DFT results

formula  functional  Schottky barrier to the conduction band [eV]
WO3 (−101)–Pd (001) interface  r2SCAN+rVV10 with HSE06 band edges  0.11